crystal & case & method & remark & log_10 of the elementary rate constant k in s⁻¹ for passage over the barrier at T = 100 °C & log_10 of the elementary rate constant k in s⁻¹ for passage over the barrier at T = 200 °C & log_10 of the elementary rate constant k in s⁻¹ for passage over the barrier at T = 300 °C & log_10 of the elementary rate constant k in s⁻¹ for passage over the barrier at T = 400 °C \\
\hline
OH-covered a-SiO$_{2}$ with 4.1 OH sites per nm² & reaction O-H* + O-Ta(OEt)4* → (O)2Ta(OEt)3* + EtOH (later ligand exchange; following O-H* + Ta(OEt)5 → O-Ta(OEt)4* + EtOH; the grafted Ta is bonded to one O and one OH of the surface), cell area 1.45 nm² & transition-state theory on rev-vdW-DF2//r2SCAN+rVV10 & r2SCAN+rVV10 missed its lab check on barriers; one patch of a glass that a learned potential made; the products lie above the transition state & 9.8 & 10.5 & 11.0 & 11.3 \\